Relaxed structures from a DFT study of Ba on Ga's site in Ga7AlAs8 (F-43m)

They can include metastable forms and reference structures, such as a clean host or a free molecule. Learned potentials proposed many of the starting structures, and made any amorphous part.

A periodic cell (Al4As32BaGa27, charge -1), relaxed in r2SCAN with forces of up to 0.12 eV/Å left:
64
Lattice="0 11.3396 0 -11.3396 0 0 0 0 11.3396" pbc="T T T"
Ba -0.26 11.233 0.853
As -7.067 1.44 1.349
As -4.269 4.28 1.329
As -7.06 7.077 1.338
As -9.889 4.263 1.354
As -1.409 7.099 1.353
As -4.225 9.924 1.356
As -9.406 9.44 1.849
As -2.036 2.065 2.005
Ga -5.651 2.845 2.782
Ga -8.494 5.693 2.783
Ga -2.823 5.66 2.777
Ga -5.668 8.512 2.78
Ga -8.379 0.025 2.854
Ga -2.977 0.011 2.931
Ga -11.292 2.946 2.867
Ga -11.316 8.379 2.894
As -9.911 1.404 4.203
As -7.083 4.257 4.2
As -4.257 7.073 4.192
As -1.405 9.922 4.216
As -4.36 1.415 4.336
As -1.386 4.325 4.292
As -9.924 7 4.316
As -7.012 9.943 4.285
Al -11.332 0.002 5.646
Ga -8.495 2.839 5.624
Ga -2.822 2.84 5.631
Al -5.669 5.665 5.631
Ga -8.496 8.514 5.624
Ga -2.844 8.485 5.612
Ga 0.001 5.654 5.746
Ga -5.7 11.332 5.755
As -7.083 7.085 7.047
As -4.24 9.905 7.048
As -7.126 1.421 7.091
As -1.402 1.424 7.053
As -9.914 4.216 7.081
As -4.248 4.253 7.052
As -1.426 7.096 7.056
As -9.907 9.931 7.051
Ga -0.017 8.51 8.439
Ga -2.818 11.3 8.438
Ga -8.556 0.051 8.515
Ga -11.277 2.781 8.509
Ga -5.675 2.837 8.466
Ga -8.495 5.655 8.46
Ga -2.838 5.677 8.469
Ga -5.658 8.497 8.462
As -4.244 1.39 9.847
As -1.42 9.902 9.789
As -7.068 4.266 9.888
As -1.391 4.256 9.855
As -9.935 7.081 9.852
As -4.279 7.058 9.889
As -7.073 9.941 9.856
As -9.981 1.354 9.964
Ga -8.514 2.818 11.219
Ga -2.856 2.86 11.226
Ga -8.464 8.474 11.222
Ga -2.819 8.505 11.2
Al -5.658 0 11.296
Al -11.331 5.667 11.295
Ga -5.683 5.663 11.32

A periodic cell (Al4As32BaGa27, charge +1), relaxed in r2SCAN with forces of up to 0.12 eV/Å left:
64
Lattice="0 11.3396 0 -11.3396 0 0 0 0 11.3396" pbc="T T T"
Ba -0.002 11.33 1.1
As -7.084 1.425 1.361
As -9.914 4.256 1.361
As -4.246 4.26 1.442
As -7.087 7.101 1.444
As -1.414 7.096 1.366
As -4.244 9.927 1.367
As -2.004 2.001 1.722
As -9.332 9.327 1.729
Ga -5.694 2.821 2.828
Ga -8.519 5.644 2.829
Ga -2.809 5.708 2.833
Ga -5.631 8.532 2.833
Ga -3.018 0.044 2.896
Ga -0.045 3.031 2.884
Ga -11.296 8.317 2.898
Ga -8.306 11.295 2.887
As -9.965 1.374 4.136
As -7.092 4.247 4.227
As -4.255 7.085 4.232
As -1.389 9.95 4.155
As -4.347 1.435 4.351
As -1.438 4.344 4.351
As -9.905 6.99 4.352
As -6.993 9.902 4.354
Ga -8.528 2.812 5.599
Al -5.675 5.665 5.649
Ga -2.822 8.518 5.6
Al -0.003 11.336 5.643
Ga -2.839 2.836 5.691
Ga -8.504 8.5 5.691
Ga -0.004 5.666 5.789
Ga -5.671 11.337 5.79
As -7.144 1.426 7.076
As -1.403 1.411 7.064
As -9.915 4.195 7.076
As -4.265 4.263 7.074
As -7.076 7.074 7.074
As -1.426 7.145 7.074
As -9.929 9.936 7.065
As -4.193 9.916 7.075
Ga -8.569 0.054 8.506
Ga -11.287 2.77 8.507
Ga -5.713 2.848 8.456
Ga -8.492 5.627 8.455
Ga -2.85 5.714 8.453
Ga -5.626 8.49 8.452
Ga -0.051 8.574 8.497
Ga -2.765 11.291 8.499
As -4.289 1.388 9.82
As -1.379 4.306 9.818
As -9.954 7.051 9.817
As -7.033 9.963 9.817
As -7.08 4.261 9.92
As -4.262 7.079 9.92
As -10.004 1.335 9.965
As -1.342 9.997 9.957
Ga -2.933 2.949 11.067
Ga -8.398 8.412 11.06
Ga -8.542 2.799 11.222
Ga -2.8 8.542 11.227
Al -5.662 0.006 11.311
Al -11.334 5.677 11.311
Ga -5.672 5.673 11.328

A periodic cell (Al4As32BaGa27, atomic moments summing to 0.6 μB), relaxed in r2SCAN with forces of up to 0.11 eV/Å left:
64
Lattice="0 11.3396 0 -11.3396 0 0 0 0 11.3396" pbc="T T T"
Ba -0.055 11.276 0.935
As -7.084 1.431 1.363
As -9.909 4.257 1.363
As -4.274 4.283 1.383
As -7.057 7.066 1.382
As -1.418 7.095 1.367
As -4.245 9.923 1.368
As -1.969 1.977 1.827
As -9.355 9.363 1.836
Ga -5.673 2.834 2.804
Ga -8.505 5.667 2.804
Ga -2.828 5.682 2.807
Ga -5.658 8.511 2.807
Ga -2.988 0.019 2.906
Ga -0.006 2.987 2.889
Ga -11.322 8.35 2.907
Ga -8.352 11.335 2.891
As -9.943 1.398 4.185
As -7.088 4.252 4.216
As -4.257 7.083 4.221
As -1.401 9.94 4.195
As -4.341 1.425 4.334
As -1.419 4.335 4.324
As -9.915 6.998 4.335
As -7.003 9.921 4.325
Ga -8.508 2.833 5.623
Al -5.674 5.666 5.644
Ga -2.835 8.505 5.618
Al 0.001 0.001 5.653
Ga -2.832 2.838 5.668
Ga -8.502 8.508 5.668
Ga -0.003 5.666 5.768
Ga -5.673 11.337 5.768
As -7.124 1.423 7.081
As -1.402 1.422 7.065
As -9.918 4.216 7.082
As -4.257 4.261 7.067
As -7.08 7.083 7.067
As -1.423 7.124 7.073
As -9.917 9.938 7.064
As -4.215 9.918 7.074
Ga -8.55 0.053 8.507
Ga -11.288 2.79 8.507
Ga -5.688 2.842 8.465
Ga -8.498 5.653 8.466
Ga -2.84 5.693 8.466
Ga -5.647 8.501 8.466
Ga -0.034 8.552 8.48
Ga -2.789 11.308 8.481
As -4.265 1.397 9.849
As -9.945 7.075 9.848
As -9.97 1.37 9.937
As -7.071 4.269 9.9
As -1.392 4.277 9.852
As -4.269 7.072 9.903
As -7.063 9.948 9.851
As -1.387 9.954 9.886
Ga -8.521 2.82 11.222
Ga -2.913 2.921 11.174
Ga -8.421 8.429 11.173
Ga -2.816 8.525 11.224
Al -5.666 0.006 11.308
Al -11.335 5.675 11.308
Ga -5.671 5.668 11.32

A periodic cell (Al4As32BaGa27, charge -1), relaxed in r2SCAN with forces of up to 0.20 eV/Å left:
64
Lattice="0 11.3396 0 -11.3396 0 0 0 0 11.3396" pbc="T T T"
Al -5.645 0.032 0.001
Ga -8.502 2.937 0.031
Ga -5.654 5.685 0.007
Ga -8.486 8.53 0.002
Al -11.277 5.675 0.052
As -2.152 0.691 0.645
As -7.065 1.456 1.408
As -7.113 7.067 1.417
As -1.401 7.127 1.412
As -4.374 9.816 1.422
As -9.938 4.258 1.465
As -4.206 4.315 1.46
As -9.875 9.97 1.453
Ba -0.489 2.128 2.691
Ga -5.641 2.859 2.829
Ga -8.524 5.666 2.817
Ga -11.317 8.532 2.834
Ga -2.971 11.216 2.815
Ga -8.395 0.005 2.888
Ga -2.833 5.778 2.897
Ga -5.719 8.431 2.86
As -7.047 4.297 4.242
As -4.196 1.472 4.257
As -1.433 4.437 4.312
As -9.891 7.126 4.263
As -4.26 7.152 4.296
As -7.006 9.913 4.27
As -1.36 9.989 4.253
As -9.636 1.273 4.496
Ga -5.624 0.038 5.67
Ga -8.409 2.898 5.72
Ga -2.804 2.967 5.685
Ga -11.319 5.738 5.698
Al -5.655 5.704 5.686
Ga -8.48 8.55 5.677
Ga -2.809 8.575 5.673
Al -11.229 11.327 5.74
As -7.047 1.444 7.094
As -1.383 1.458 7.058
As -9.898 4.297 7.097
As -4.27 4.288 7.119
As -7.078 7.118 7.093
As -1.41 7.122 7.08
As -4.226 9.968 7.104
As -9.899 9.885 7.164
Ga -8.475 0.02 8.506
Ga -2.805 0.057 8.507
Ga -11.311 2.854 8.501
Ga -5.692 2.863 8.495
Ga -8.49 5.711 8.525
Ga -2.817 5.696 8.503
Ga -11.313 8.437 8.505
Ga -5.649 8.526 8.504
As -1.377 9.871 9.838
As -9.877 1.457 9.929
As -4.297 1.48 9.869
As -7.071 4.28 9.919
As -1.369 4.299 9.917
As -4.239 7.102 9.927
As -7.06 9.948 9.926
As -9.911 7.091 9.96
Ga -11.29 11.272 11.242
Ga -2.877 2.903 11.266
Ga -2.823 8.535 11.33

A periodic cell (Al4As32BaGa27, charge +1), relaxed in r2SCAN with forces of up to 0.10 eV/Å left:
64
Lattice="0 11.3396 0 -11.3396 0 0 0 0 11.3396" pbc="T T T"
Al -5.7 0.006 0.031
Ga -8.55 2.957 0.034
Ga -2.843 8.486 0.003
Ga -8.526 8.575 0.018
Al -11.301 5.666 0.064
As -2.003 1.127 0.842
As -7.096 1.474 1.413
As -4.287 4.361 1.445
As -7.143 7.104 1.412
As -1.41 7.108 1.426
As -4.346 9.827 1.406
As -10 4.229 1.488
As -9.961 10.042 1.458
Ba -11.325 1.752 2.829
Ga -5.664 2.861 2.824
Ga -8.569 5.673 2.779
Ga -5.663 8.383 2.841
Ga -11.336 8.527 2.833
Ga -3.014 11.282 2.794
Ga -2.77 5.681 2.895
Ga -8.309 11.289 2.896
As -1.345 4.215 4.177
As -7.035 4.358 4.208
As -9.929 7.105 4.246
As -1.381 10.026 4.22
As -4.251 1.466 4.253
As -4.2 7.094 4.276
As -6.993 9.816 4.276
As -9.345 1.1 4.857
Ga -5.643 0.003 5.648
Ga -2.802 2.947 5.633
Ga -0.059 5.675 5.602
Al -5.635 5.711 5.694
Ga -8.504 8.485 5.681
Ga -2.819 8.58 5.651
Ga -8.402 3.11 5.754
Al -11.297 11.267 5.865
As -1.427 7.105 7.029
As -7.095 1.393 7.078
As -1.416 1.464 7.076
As -4.262 4.253 7.095
As -9.951 4.362 7.12
As -7.08 7.096 7.105
As -4.252 9.949 7.086
As -9.901 9.822 7.19
Ga -8.519 0.003 8.539
Ga -2.813 0.008 8.474
Ga -5.67 2.847 8.501
Ga -11.333 2.859 8.491
Ga -2.85 5.721 8.457
Ga -11.338 8.384 8.51
Ga -5.671 8.524 8.507
Ga -8.497 5.723 8.558
As -1.443 9.819 9.83
As -4.259 1.387 9.92
As -9.923 1.469 9.927
As -7.082 4.252 9.914
As -1.382 4.353 9.866
As -4.266 7.095 9.915
As -7.086 9.949 9.931
As -9.922 7.095 9.991
Ga -0.061 11.287 11.148
Ga -2.949 3.106 11.211
Ga -5.721 5.718 11.329

A periodic cell (Al4As32BaGa27, atomic moments summing to 0.6 μB), relaxed in r2SCAN:
64
Lattice="0 11.3396 0 -11.3396 0 0 0 0 11.3396" pbc="T T T"
Al -5.67 0.026 0.008
Ga -8.517 2.952 0.012
Al -11.29 5.67 0.045
Ga -8.503 8.556 0
As -1.999 0.976 0.824
As -7.08 1.474 1.402
As -4.255 4.342 1.441
As -7.122 7.094 1.411
As -1.401 7.113 1.412
As -4.344 9.836 1.413
As -9.934 10.003 1.433
As -9.958 4.253 1.45
Ba -0.071 1.91 2.83
Ga -5.661 2.873 2.825
Ga -8.545 5.669 2.783
Ga -5.674 8.407 2.841
Ga -11.331 8.527 2.829
Ga -2.991 11.265 2.817
Ga -2.789 5.716 2.882
Ga -8.357 11.307 2.852
As -7.058 4.326 4.228
As -1.381 4.293 4.212
As -9.914 7.109 4.238
As -1.391 9.991 4.235
As -4.24 1.471 4.253
As -4.224 7.105 4.274
As -7.008 9.859 4.253
As -9.405 1.036 4.783
Ga -2.803 2.952 5.647
Ga -0.032 5.693 5.62
Ga -5.66 0.032 5.659
Ga -8.417 2.995 5.74
Al -5.643 5.698 5.685
Ga -8.497 8.509 5.668
Ga -2.83 8.565 5.665
Al -11.305 11.262 5.828
As -1.419 7.103 7.044
As -7.056 1.453 7.106
As -1.407 1.465 7.071
As -9.934 4.333 7.096
As -4.259 4.267 7.1
As -7.074 7.106 7.089
As -4.25 9.966 7.087
As -9.907 9.836 7.177
Ga -8.5 0.025 8.504
Ga -2.826 0.043 8.493
Ga -11.329 2.868 8.494
Ga -5.666 2.854 8.502
Ga -8.495 5.718 8.528
Ga -2.835 5.707 8.475
Ga -11.336 8.403 8.506
Ga -5.666 8.533 8.503
As -1.423 9.847 9.828
As -9.906 1.469 9.918
As -4.278 1.453 9.899
As -7.068 4.275 9.902
As -1.386 4.327 9.895
As -4.252 7.104 9.913
As -7.079 9.962 9.922
As -9.917 7.093 9.967
Ga -0.007 11.277 11.175
Ga -2.908 3.007 11.254
Ga -5.689 5.708 11.331
Ga -2.833 8.508 11.336

A periodic cell (Al4As32BaGa27, charge +1), relaxed in r2SCAN:
64
Lattice="0 11.3396 0 -11.3396 0 0 0 0 11.3396" pbc="T T T"
Al -11.243 5.636 0.033
Ga -5.597 5.645 0.024
Ga -2.828 8.483 0.014
Al -5.699 11.328 0.006
Ga -8.512 2.892 0.062
As -1.704 0.838 0.844
As -7.075 1.429 1.423
As -7.067 7.032 1.409
As -1.369 7.087 1.414
As -4.345 9.833 1.4
As -9.812 9.886 1.44
As -9.964 4.193 1.477
As -4.133 4.209 1.461
Ga -5.659 2.84 2.832
Ga -8.508 5.609 2.772
Ga -11.313 8.516 2.823
Ga -5.779 8.505 2.837
Ga -2.895 11.169 2.786
Ga -8.504 0.072 2.892
Ba -1.075 2.837 2.852
Ga -2.89 5.866 2.892
As -9.963 1.467 4.204
As -4.162 1.453 4.22
As -7.077 4.248 4.241
As -9.815 7.145 4.208
As -1.373 9.932 4.245
As -4.362 7.173 4.281
As -7.068 9.983 4.256
As -1.72 4.844 4.85
Al -11.246 0.023 5.646
Ga -8.5 2.774 5.599
Ga -2.834 8.535 5.638
Ga -5.597 0.015 5.655
Al -5.7 5.665 5.681
Ga -8.45 8.556 5.681
Ga -11.054 5.781 5.762
Ga -2.899 2.885 5.852
As -7.067 1.409 7.03
As -1.372 1.424 7.079
As -9.808 4.225 7.122
As -7.078 7.099 7.099
As -1.441 7.085 7.072
As -9.921 9.914 7.093
As -4.223 9.924 7.085
As -4.351 4.271 7.183
Ga -2.833 0.03 8.476
Ga -11.312 2.845 8.494
Ga -5.779 2.829 8.51
Ga -2.83 5.655 8.529
Ga -11.317 8.499 8.499
Ga -5.65 8.506 8.503
Ga -8.453 11.326 8.455
Ga -8.452 5.686 8.558
As -4.358 1.387 9.841
As -9.821 1.454 9.868
As -1.369 4.255 9.923
As -9.928 7.086 9.92
As -4.227 7.084 9.927
As -7.078 9.91 9.91
As -1.438 9.919 9.907
As -7.07 4.256 9.981
Ga -2.884 2.775 11.151
Ga -11.069 11.227 11.214
Ga -8.453 8.451 11.32

A periodic cell (Al4As32BaGa27, atomic moments summing to 0.6 μB), relaxed in r2SCAN with forces of up to 0.10 eV/Å left:
64
Lattice="0 11.3396 0 -11.3396 0 0 0 0 11.3396" pbc="T T T"
Al -5.684 0.011 0
Ga -8.519 2.906 0.041
Al -11.254 5.668 0.011
Ga -5.631 5.674 0.001
As -1.78 0.925 0.899
As -7.083 1.444 1.408
As -9.944 4.244 1.44
As -4.188 4.247 1.436
As -7.084 7.068 1.405
As -1.381 7.106 1.4
As -9.856 9.923 1.429
As -4.343 9.853 1.406
Ga -5.672 2.853 2.828
Ga -8.513 5.644 2.772
Ga -2.909 5.849 2.84
Ga -11.32 8.523 2.825
Ga -5.775 8.518 2.835
Ga -2.908 11.209 2.802
Ga -8.497 0.059 2.868
Ba -0.914 2.833 2.954
As -4.212 1.443 4.227
As -7.081 4.272 4.237
As -9.863 7.121 4.226
As -1.385 9.944 4.246
As -9.895 1.429 4.252
As -4.351 7.185 4.26
As -7.086 9.973 4.254
As -1.885 4.865 4.841
Ga -8.49 2.805 5.623
Al -11.255 0.018 5.659
Ga -5.63 0.011 5.666
Al -5.689 5.684 5.673
Ga -11.186 5.762 5.74
Ga -8.486 8.548 5.673
Ga -2.824 8.527 5.658
Ga -2.943 2.868 5.821
As -7.079 1.422 7.052
As -1.388 1.437 7.07
As -9.856 4.244 7.095
As -7.086 7.111 7.088
As -1.394 7.13 7.106
As -9.924 9.92 7.101
As -4.227 9.937 7.089
As -4.359 4.275 7.181
Ga -8.481 0.003 8.472
Ga -2.821 0.031 8.497
Ga -5.774 2.839 8.517
Ga -11.322 2.854 8.496
Ga -8.485 5.698 8.523
Ga -2.821 5.681 8.504
Ga -11.329 8.513 8.506
Ga -5.661 8.519 8.502
As -4.337 1.423 9.854
As -9.862 1.453 9.895
As -1.382 4.277 9.917
As -9.924 7.111 9.911
As -4.233 7.099 9.918
As -7.082 9.933 9.914
As -1.398 9.913 9.887
As -7.093 4.273 9.954
Ga -2.892 2.833 11.195
Ga -11.188 11.266 11.243
Ga -8.479 8.492 11.324
Ga -2.824 8.517 11.335

A periodic cell (Al4As32BaGa27, charge -1), relaxed in r2SCAN:
64
Lattice="0 11.3396 0 -11.3396 0 0 0 0 11.3396" pbc="T T T"
Al -5.641 0.018 0.015
Ga -5.65 5.68 0.036
Ga -8.487 8.524 0.028
Ga -2.807 8.514 0.006
Ga -8.496 2.92 0.056
Al -11.267 5.667 0.063
As -2.158 0.679 0.655
As -7.047 1.451 1.427
As -7.115 7.056 1.45
As -1.379 7.118 1.434
As -4.371 9.792 1.435
As -9.939 4.238 1.472
As -4.194 4.309 1.477
As -9.864 9.98 1.472
Ba -0.578 2.203 2.718
Ga -5.637 2.864 2.847
Ga -8.537 5.636 2.832
Ga -11.303 8.537 2.846
Ga -2.979 11.196 2.83
Ga -8.4 0.027 2.912
Ga -2.818 5.783 2.917
Ga -5.728 8.431 2.88
As -4.185 1.474 4.271
As -7.051 4.29 4.271
As -9.881 7.122 4.274
As -4.262 7.15 4.309
As -7.01 9.923 4.288
As -1.36 9.986 4.267
As -9.691 1.334 4.446
As -1.44 4.479 4.379
Al -11.22 0.003 5.747
Ga -5.61 0.038 5.688
Ga -8.425 2.88 5.734
Ga -2.79 2.969 5.718
Ga -11.296 5.75 5.736
Al -5.644 5.695 5.703
Ga -8.461 8.54 5.69
Ga -2.797 8.562 5.687
As -7.05 1.434 7.112
As -1.367 1.462 7.083
As -9.876 4.3 7.127
As -4.271 4.276 7.14
As -7.064 7.106 7.116
As -1.401 7.119 7.113
As -4.21 9.964 7.117
As -9.891 9.884 7.155
Ga -8.479 0.011 8.522
Ga -2.789 0.053 8.524
Ga -11.301 2.862 8.525
Ga -5.703 2.86 8.508
Ga -2.815 5.681 8.52
Ga -11.306 8.45 8.516
Ga -5.64 8.525 8.519
Ga -8.47 5.708 8.568
As -9.876 1.451 9.95
As -4.312 1.469 9.869
As -1.375 4.29 9.948
As -4.233 7.091 9.944
As -7.064 9.938 9.947
As -1.365 9.865 9.861
As -7.06 4.27 9.952
As -9.909 7.098 9.97
Ga -2.893 2.89 11.277
Ga -11.286 11.277 11.273

A periodic cell (Al4As32BaGa27, charge -1), relaxed in r2SCAN:
64
Lattice="0 11.3396 0 -11.3396 0 0 0 0 11.3396" pbc="T T T"
Ga -8.516 2.923 0.008
Al -11.307 5.646 0.04
As -1.522 1.363 1.177
As -7.068 1.465 1.387
As -9.938 4.253 1.429
As -4.237 4.293 1.395
As -7.072 7.109 1.407
As -1.391 7.13 1.394
As -4.271 9.899 1.404
As -9.935 9.975 1.371
Ga -2.843 0.033 2.71
Ga -5.653 2.873 2.82
Ga -8.516 5.675 2.755
Ga -2.853 5.763 2.806
Ga -11.311 8.544 2.822
Ga -5.634 8.463 2.825
Ga -8.413 11.299 2.786
Ba -11.189 2.257 3.415
As -4.201 1.467 4.219
As -7.072 4.302 4.223
As -9.889 7.117 4.225
As -6.999 9.88 4.201
As -1.385 10.001 4.212
As -1.518 4.498 4.314
As -4.241 7.121 4.259
As -9.154 0.707 4.972
Ga -5.66 0.057 5.626
Ga -2.815 8.572 5.64
Ga -8.418 2.894 5.718
Ga -2.841 2.973 5.653
Al -5.65 5.686 5.669
Ga -0.025 5.782 5.668
Ga -8.465 8.52 5.652
Al -11.278 11.196 5.827
As -1.381 1.475 7.024
As -9.936 4.31 7.045
As -6.999 1.487 7.14
As -4.27 4.281 7.126
As -7.065 7.101 7.082
As -1.414 7.168 7.1
As -4.252 9.97 7.053
As -9.883 9.804 7.218
Ga -2.816 0.048 8.445
Ga -8.467 0.036 8.498
Ga -11.316 2.872 8.485
Ga -8.498 5.687 8.498
Ga -2.815 5.708 8.484
Ga -5.651 8.535 8.495
Ga -5.636 2.862 8.562
Ga -11.326 8.44 8.578
As -1.416 9.922 9.847
As -4.244 1.425 9.902
As -9.893 1.459 9.902
As -7.075 4.277 9.916
As -1.396 4.294 9.899
As -4.237 7.113 9.915
As -7.07 9.945 9.924
As -9.912 7.051 9.968
Ga -0.025 0.008 11.233
Al -5.652 0.017 11.338
Ga -2.86 2.877 11.264
Ga -5.671 5.698 11.327
Ga -8.498 8.52 11.333
Ga -2.812 8.544 11.319

A periodic cell (Al8As64BaGa55, charge -1), relaxed in r2SCAN with forces of up to 0.10 eV/Å left:
128
Lattice="-11.3396 0 11.3396 0 11.3396 11.3396 -11.3396 11.3396 0" pbc="T T T"
Ga -5.648 5.664 0.019
Ga -8.501 8.511 0.014
As -4.218 4.253 1.446
As -7.081 7.083 1.422
As -9.909 9.936 1.437
Ba -0.486 2.575 2.236
Ga -5.65 2.823 2.846
Ga -8.498 5.665 2.844
Ga -11.344 8.518 2.84
Ga -2.82 5.688 2.924
Ga -8.505 11.361 2.903
As -7.079 9.913 4.25
As -4.219 1.437 4.288
As -7.073 4.248 4.261
As -9.921 7.09 4.254
As -4.28 7.113 4.255
As -12.736 9.938 4.284
As -9.894 12.743 4.295
As -1.464 4.345 4.404
Ga -8.496 2.83 5.675
Ga -11.333 5.67 5.678
Al -5.669 5.678 5.676
Ga -14.161 8.509 5.682
Ga -8.505 8.512 5.675
Ga -2.833 8.498 5.669
Ga -16.99 11.346 5.684
Ga -5.678 11.34 5.668
Al -11.282 11.369 5.682
Ga -14.173 14.233 5.733
Ga -8.523 14.163 5.656
Ga -11.33 17.035 5.71
As -7.081 1.413 7.1
As -9.92 4.244 7.095
As -4.281 4.264 7.121
As -12.75 7.084 7.1
As -7.09 7.088 7.084
As -1.418 7.082 7.09
As -15.576 9.926 7.107
As -9.923 9.925 7.09
As -4.259 9.915 7.075
As -12.745 12.762 7.098
As -7.115 12.759 7.058
As -9.904 15.6 7.102
Ga -11.335 2.825 8.524
Ga -14.155 5.661 8.531
Ga -8.497 5.67 8.504
Ga -16.997 8.508 8.524
Ga -11.328 8.525 8.491
Ga -5.671 8.5 8.507
Ga -19.839 11.341 8.529
Ga -14.154 11.35 8.522
Ga -8.498 11.337 8.502
Ga -2.842 11.324 8.496
Ga -16.996 14.173 8.51
Ga -11.329 14.181 8.513
Ga -14.171 17.006 8.514
Ga -8.493 17.015 8.527
As -1.403 9.832 9.834
As -4.372 12.757 9.793
As -7.045 4.257 9.895
As -15.573 7.087 9.943
As -9.91 7.132 9.878
As -4.247 7.086 9.928
As -18.412 9.928 9.946
As -12.745 9.917 9.935
As -7.08 9.926 9.926
As -15.585 12.757 9.934
As -9.909 12.757 9.93
As -12.746 15.598 9.936
As -7.074 15.597 9.93
As -9.912 18.433 9.926
As -9.901 1.437 9.961
As -12.722 4.255 9.967
Ga -2.976 14.158 11.201
Al -11.253 5.727 11.327
Ga -8.49 8.502 11.339
Ga -2.844 8.511 11.346
Ga -11.324 11.337 11.348
Al -5.653 11.331 11.338
Ga -19.781 14.232 11.339
Ga -14.167 14.178 11.347
Ga -8.488 14.175 11.349
Ga -17.002 17.013 11.346
Al -11.332 17.025 11.343
Ga -11.336 22.576 11.25
Ga -14.149 8.496 11.37
Al -17.003 11.356 11.362
As -2.19 11.982 12.002
As -9.718 4.441 12.644
As -12.735 7.065 12.781
As -7.07 7.095 12.766
As -4.338 9.84 12.79
As -15.586 9.923 12.761
As -9.907 9.917 12.766
As -7.068 12.75 12.763
As -18.427 12.759 12.778
As -12.749 12.754 12.765
As -15.586 15.594 12.767
As -9.918 15.597 12.756
As -12.755 18.432 12.762
Ga -17.011 8.514 14.177
Ga -11.321 8.495 14.191
Ga -14.166 11.332 14.187
Ga -8.485 11.333 14.184
Ga -17.012 14.182 14.188
Ga -11.328 14.175 14.178
Ga -14.17 17.017 14.184
Ga -19.785 17.052 14.2
Ga -17.041 19.802 14.199
Ga -14.255 22.586 14.203
As -9.898 7.096 15.622
As -12.742 9.919 15.605
As -7.071 9.92 15.613
As -15.586 12.757 15.6
As -9.913 12.752 15.595
As -18.41 15.602 15.622
As -12.75 15.591 15.597
As -15.583 18.427 15.611
Al -11.33 11.342 17.019
Ga -14.17 14.177 17.022
Al -16.991 17.021 17.026
Ga -19.829 19.863 17.034
As -9.915 9.928 18.439
As -12.752 12.753 18.436
As -15.582 15.604 18.434
As -18.413 18.431 18.446
Ga -17.073 14.194 19.77
Ga -22.666 19.799 19.797

A periodic cell (Al8As64BaGa55, charge +1), relaxed in r2SCAN with forces of up to 0.11 eV/Å left:
128
Lattice="-11.3396 0 11.3396 0 11.3396 11.3396 -11.3396 11.3396 0" pbc="T T T"
As -4.271 4.299 1.425
As -7.103 7.121 1.425
As -9.941 9.963 1.43
Ga -8.509 5.678 2.83
Ga -11.344 8.514 2.838
Ba -11.322 13.27 2.79
As -7.09 4.268 4.25
As -1.41 4.265 4.246
As -9.928 7.096 4.249
As -12.741 9.972 4.243
As -4.261 1.455 4.256
As -4.245 7.076 4.258
As -7.012 9.849 4.296
As -9.412 12.328 4.777
Ga -5.683 0.019 5.666
Ga -8.514 2.852 5.659
Ga -2.825 2.918 5.661
Ga -11.347 5.683 5.67
Al -5.669 5.672 5.669
Ga -14.183 8.546 5.678
Ga -8.497 8.47 5.685
Al -11.34 11.262 5.818
As -7.099 1.436 7.082
As -9.931 4.263 7.084
As -4.273 4.255 7.096
As -12.753 7.12 7.077
As -7.079 7.072 7.101
As -1.426 7.076 7.077
As -4.253 9.919 7.084
As -15.599 9.956 7.09
As -12.763 12.791 7.087
As -9.935 15.635 7.099
As -9.884 9.861 7.156
As -7.023 12.783 7.157
Ga -14.179 5.71 8.494
Ga -8.509 5.666 8.512
Ga -2.836 5.662 8.5
Ga -17.018 8.53 8.507
Ga -5.674 8.512 8.508
Ga -14.171 11.359 8.514
Ga -8.486 11.359 8.528
Ga -17.008 14.174 8.505
Ga -11.33 14.191 8.512
Ga -11.349 8.482 8.555
As -1.465 9.848 9.841
As -4.326 12.785 9.85
As -9.927 1.451 9.922
As -7.076 4.249 9.911
As -12.75 4.298 9.91
As -15.597 7.115 9.921
As -9.917 7.082 9.928
As -4.266 7.071 9.912
As -12.759 9.934 9.934
As -7.086 9.924 9.931
As -18.426 9.961 9.925
As -15.587 12.774 9.933
As -9.921 12.771 9.928
As -12.75 15.608 9.928
As -7.101 15.633 9.931
As -9.93 18.459 9.932
Ga -17.026 5.715 11.339
Ga -5.677 5.666 11.343
Ga -19.84 8.544 11.329
Ga -8.511 8.509 11.346
Al -17.008 11.366 11.349
Ga -11.338 11.351 11.345
Al -5.693 11.373 11.322
Ga -14.166 14.193 11.345
Ga -8.51 14.197 11.342
Al -11.339 17.03 11.339
Ga -14.19 19.811 11.334
Ga -8.524 2.916 11.357
Al -11.321 5.687 11.362
Ga -14.172 8.515 11.351
As -1.957 12.32 12.223
As -9.919 4.305 12.748
As -4.331 9.863 12.713
As -12.759 7.095 12.761
As -7.093 7.082 12.753
As -15.591 9.94 12.752
As -9.927 9.93 12.758
As -18.435 12.791 12.762
As -12.757 12.768 12.761
As -7.097 12.774 12.754
As -15.592 15.603 12.764
As -9.931 15.612 12.752
As -12.756 18.438 12.762
Ga -14.144 5.673 14.205
Ga -8.531 5.682 14.156
Ga -16.955 8.478 14.164
Ga -11.345 8.511 14.174
Ga -5.718 8.483 14.188
Ga -19.702 11.251 14.183
Ga -14.173 11.345 14.178
Ga -2.983 11.257 14.185
Ga -8.513 11.352 14.17
Ga -17.008 14.192 14.192
Ga -11.338 14.188 14.172
Ga -5.684 14.195 14.16
Ga -14.176 17.023 14.18
As -9.93 7.097 15.59
As -12.756 9.932 15.592
As -7.1 9.936 15.591
As -15.589 12.771 15.595
As -9.928 12.769 15.589
As -18.41 15.641 15.588
As -12.757 15.606 15.59
As -15.579 18.461 15.587
Ga -11.371 5.674 16.978
Ga -14.169 8.508 16.999
Ga -8.518 8.516 17.004
Ga -16.992 11.365 17.03
Al -11.349 11.356 17.002
Ga -14.179 14.199 17.01
Al -17.003 17.062 17.008
Ga -19.712 14.28 17.141
As -9.931 9.941 18.411
As -12.765 12.773 18.42
As -15.589 15.64 18.409
As -18.431 18.457 18.427
Ga -11.327 8.477 19.787
Ga -14.198 11.366 19.822
Ga -8.516 11.353 19.837
Ga -11.361 14.192 19.837
Ga -17.01 14.259 19.838
Ga -19.849 17.052 19.851
Ga -11.346 11.248 22.528
Ga -14.315 14.285 22.542
